DFT results

Zr3Ti2VNi2 [No. 5] by SG4 => volume 16.3 Å³ per atom
AsOF [No. 4], started as P21 by rev-vdW-DF2 => shortest distance from As to another atom 1.809 Å
CoAg2Al2 [R3m], spins alternating (11-20) planes by r2SCAN => calculated band gap 0.00 eV
GeCl2F2 [No. 43] by rev-vdW-DF2 => calculated band gap 4.15 eV